DFT results

CrIr (1 1 0) surface (P4/mmm, tetragonal), t_film = 5.6 Å; PBEsol+SOC (remark: doubtful); maximum local spin moment 2.319 μB; magnitude of the largest atomic orbital magnetic moment 0.080 μB
Co2EuP2 (I4/mmm, tetragonal); HISS; density of electronic states g(E) within roughly 0.2 eV on either side of the Fermi level 0.297 states/eV per atom; spin polarisation near the Fermi level 13.61 %; maximum local spin moment 6.841 μB
CdSnO3 (P21/m), (010) surface, 6.5 Å film; HSE; E_vac − E_CBM 4.6 eV
BiFr3, thin film exposing the (110) face, ~10 Å thick; HSE; work function Φ 2.4 eV